First-principles data

At the r2SCAN+rVV10 level, a Pca2_1 Hf₀.₅Zr₀.₅O₂(001) ferroelectric capacitor with IrAl(110) top and bottom electrodes in short circuit (8 cation planes thick, ordered alloy, CsCl-type IrAl strained to fit the film, abrupt single-domain model, polarization counted from cubic fluorite, polarized from bottom to top, with one O moved from the film's outermost layer into the electrode at the top interface, one per 79 Å², neutral cell, planes counted from the interface that the polarization points away from) (remark: not checked against measurements; an electrode reconstructed; the defect may be spread over several sites) shows a defect-induced band shift relative to the Fermi level in cation plane 1 of -0.02 eV, a defect-induced band shift relative to the Fermi level in cation plane 2 of -0.05 eV, a defect-induced band shift relative to the Fermi level in cation plane 3 of -0.08 eV, a defect-induced band shift relative to the Fermi level in cation plane 4 of -0.11 eV, a defect-induced band shift relative to the Fermi level in cation plane 5 of -0.14 eV and a defect-induced band shift relative to the Fermi level in cation plane 6 of -0.18 eV.
At the r2SCAN + T-matrix and Boltzmann transport level, silicon-site strontium in zincblende Ge₀.₅Si₀.₅ (ordered host, q = 0, Sr relaxes off-site to an interstitial-like position next to a vacancy, n_def = 1 × 10²⁰ cm⁻³) (remark: this method missed its lab check; rough, as its electronic state depends on the k-points; the real, disordered material conducts heat much less well; rough, as an atom is too loosely held to be harmonic; sensitive to a small gap between the defect's levels) shows a mean phonon-defect scattering rate from the mass change alone (0.5 THz) of 0.0067 ns⁻¹, a mean phonon-defect scattering rate from the mass change alone (1 THz) of 0.12 ns⁻¹, a mean phonon-defect scattering rate from the mass change alone (1.5 THz) of 0.84 ns⁻¹, a mean phonon-defect scattering rate from the mass change alone (2 THz) of 5.0 ns⁻¹, a mean phonon-defect scattering rate from the mass change alone (3 THz) of 35 ns⁻¹ and a mean phonon-defect scattering rate from the mass change alone (4 THz) of 16 ns⁻¹.
At the DD-RSH-CAM level, yttrium-site nickel in YAG (Y₃Al₅O₁₂) [#230] (remark: this method missed its lab check on levels) shows a zero phonon line (electron capture at charge 0) of 5.53 eV, a relaxation energy (electron capture at charge 0) of 1.61 eV, a mean phonon energy (electron capture at charge 0) of 66 meV, a lower bound on the Huang Rhys factor (electron capture at charge 0) of 24.6, a classical barrier to nonradiative capture (electron capture at charge 0) of 2.37 eV and an emission peak if radiative (electron capture at charge 0) of 3.91 eV.
At the RPBE//rev-vdW-DF2 level, the reaction SiH4* → SiH3* + H* on Si-terminated PtSi(011) (axes b < a < c) precovered with 3.8 CH2CHCH2 per nm² (1.58 nm² cell) (remark: the barrier may be too low, as DFT didn't follow the whole path) shows a reverse activation barrier from the separately adsorbed products of 1.82 eV and an energy of the transition state relative to the gas-phase reactant of 1.28 eV.
At the PBEsol ΔSCF on r2SCAN geometries level, nitrogen-site fluorine next to gallium-site scandium in GaN (charge +2, atom: Sc with 3 N at 2.02 to 2.05 Å and 1 F at 2.09 Å, part of the defect) (remark: such values missed their lab check, which had only other elements) shows a core-level Sc 2p binding-energy shift (relative to Sc on Ga's site at charge 0) of 1.40 eV.
According to DFT-r2SCAN, BeSe [F-43m] (in shear on (111) along [11-2], other stresses relaxed) (remark: not checked against measurements; another distortion may set in much earlier) has an engineering shear strain at the peak stress of 43.8 %.
According to BEEF-vdW on rev-vdW-DF2 geometries, an ordered monolayer of the thiol C8H18S (R-SH → RS* + ½ H2, R = octyl) on bare CoSi2(111), ending in a Si-Co-Si trilayer (surface density 3.28 molecules per nm², 2 in each cell) (remark: this kind of calculation missed its lab check; such changes were mostly too negative) has a change in work function on coating of -1.54 eV.
At the DFT-HSE06 level, oxygen-site nitrogen next to tin-site zinc in cassiterite (SnO₂) (charge +2, spin 1/2, about C1 symmetry, nucleus: Sn with 6 O at 2.02 to 2.14 Å, 3.18 Å from the atom with the most spin) (remark: the isotropic part lacks core polarization) shows a principal ¹¹⁹Sn hyperfine value (smallest in size) of 34.1 MHz, a principal ¹¹⁹Sn hyperfine value (middle in size) of 36.8 MHz and a principal ¹¹⁹Sn hyperfine value (largest in size) of 40.0 MHz.
At the r2SCAN-D4/SMD//B3LYP-D4 level, the aqueous cleavage of the Zr-O bond of Zr(OH)3-OZr(OH)3 (a cluster model of ZrO2) by OH⁻ (1 further explicit water, etchant at 1 mol/L, hydrolysis) (remark: this method missed its lab check; the metal has fewer neighbors than in many solids, so may react far more easily than its film; the metal may hold too few waters; with so few waters the barrier may be far off; ωB97M-V's barriers on metals are below measured ones; forms with a further bridge, which can be much lower, were left out) shows a Gibbs energy barrier at 25 °C (largest rise from the reactants or any minimum reached first) of 52.1 kJ/mol and a log10 of the Eyring rate per bond in s⁻¹ (25 °C, 1 mol/L of etchant) of 3.7.
According to PBE0-D3(BJ)/SMD//B3LYP-D4 with no outer waters, ligand substitution in aqueous medium ([RuO(OH)₄] + C₂H₂O₄ ⇄ [RuO₂(C₂O₄)(H₂O)] + 2 H₂O) (ligand, in any protonation state: oxalate) (remark: not checked against measurements, and ωB97M-V/SMD's mean absolute error on binding constants is 9.3 log units) has a log10 of the equilibrium constant at 25 °C of -0.2.
At the DFT-HSE06 level, vanadium (V, which isn't a vacancy) on Ga's site in zinc-blende GaAs [F-43m] (charge -1, spin 3/2, about C3v symmetry, nucleus: Ga with 4 As at 2.44 to 2.47 Å, 3.98 Å from the atom with the most spin, mean of 6 alike) (remark: the isotropic part lacks core polarization) shows a principal ⁶⁹Ga hyperfine value (smallest in size) of 27.2 MHz, a principal ⁶⁹Ga hyperfine value (middle in size) of 27.2 MHz and a principal ⁶⁹Ga hyperfine value (largest in size) of 29.6 MHz.
At the DD-RSH-CAM level, lead-site gallium in galena (PbS) shows a distance from the Ga atom to its nearest neighbour, S (charge +1) of 2.31 Å and a displacement of the Ga atom from the lattice site (charge +1) of 0.67 Å.
At the r2SCAN on HSE06 geometries level, hafnium-site tin next to hafnium-site tin in monoclinic HfO₂ [#14] (charge -1, spin 1/2, about C1 symmetry, nucleus: O with 3 Hf at 2.14 to 2.19 Å and 1 Sn at 2.30 Å, 2.3 Å from the atom with the most spin) (remark: this charge is never the stable one; in a test radical the isotropic part was over 25% off the all-electron value) shows an isotropic ¹⁷O hyperfine coupling a of -108 MHz and an axial ¹⁷O hyperfine coupling b (A∥ = a + 2b) of -13.0 MHz.
According to DFT-PBEsol, the band of the O-C stretch of CH3 bonded to O (the lower in wavenumber of 2 such; one mode per cell) at the reacting site after the step Si-H* + Hf(OMe)4 → Si-Hf(OMe)3* + MeOH on H-passivated Si(100)-2×1 surface made up of H–Si–Si–H dimers (supercell cross-section 1.2 nm²) (remark: not checked against measurements; the product may have lower forms; rough, from few k-points) has an infrared intensity (per cell, summed over both in-plane directions) of 770 km/mol.
According to HSE06 on r2SCAN+rVV10 geometries, layered hexagonal GaN alloyed with Ca and Nb (33.3% and 16.7% of the cation sublattice, respectively), flat layers imposed (fully relaxed, single Ga₂₄Ca₁₆Nb₈N₄₈ SQS) (remark: this method missed its lab check) has a theoretical band gap (counting any defect levels) of 2.1 eV.
According to RPBE-D3//r2SCAN+rVV10, N₂H₄ on Ge(100)(2×1) with a single OH and a single H on each dimer, the OH groups aligned on one side of the row (molecular adsorption, coverage 0.78 nm⁻²) (remark: not checked against measurements) has an adsorption energy (negative if bound) of -0.73 eV.